Computed values

Task: estimate the DFT-PBEsol result for the (110) surface of Sc4Te4Se in C2/m (3.8 Å film).
Answer: ionisation energy 4.11 eV

Task: estimate the DFT-r2SCAN result for a zirconium-for-titanium substitution in geikielite (magnesium titanium trioxide) (1 in 8).
Answer: unit-cell parameter a 5.091 Å, c 13.91 Å, average distance from the dopant site to its 6 nearest neighbors 2.094 Å and lattice volume change on a per-atom basis 1.706 %

Task: estimate the DFT-HSE06 result for ordered MoGe0.5Si1.5 in P4mm, tetragonal (remark: doubtful: it includes the strain energy of another functional's geometry).
Answer: ΔHf -0.44 eV/atom

Q: What does PET-MAD-S 1.6 (machine-learned potential) give for the (110) surface plane of Sc4AuSe3 (scandium gold selenide) in P2/c, monoclinic (9.8 Å film)?
A: The surface energy γ is 1.07 J m⁻².